DFT results

When ZnP4 [P41212] is calculated with HSE06, the calculated min. direct gap is 1.54 eV.